- amorphous SiO2 with a surface OH density of 4.1 nm⁻², band of the Si-O stretch of OH bonded to Si (mixed with the motion of the slab's own bonds; bend of OH bonded to Si; 5 modes per cell) at the reacting site before the step O-H* + HfCl4 → O-HfCl3* + HCl, cell covering 1.5 square nanometres: rev-vdW-DF2 (remark: one small patch, and a learned potential made the glass) mean length of the stretching bonds 1.632 Å
- otherwise hydrogen-terminated Si(110) surface, band of the Si-H stretch of SiH bonded to Ge and two Si (one mode per cell) beside the reacting site before the step Si2H6(g) → Si2H5* + H* (at two bonded surface atoms (bare Ge and bare Ge)), cell covering 1.3 square nanometres: rev-vdW-DF2 mean length of the stretching bonds 1.511 Å
- β-Si3N4(0001) covered with NH2 (6.0 nm⁻²) and NH (6.0 nm⁻²), band of the Si-N stretch of NH2 bonded to Hf and Si (the lower in wavenumber of 2 such; one mode per cell) at the reacting site after the step N-H* + N-HfCl3* → (N)2HfCl2* + HCl (earlier: HfCl4 binds at N-H and loses Cl as HCl), cell covering 1.5 square nanometres: r²SCAN+rVV10 (remark: the product may have lower forms) mean length of the stretching bonds 1.781 Å, Cartesian force constant between the bond's two atoms (along the bond) 14.6 eV/Å²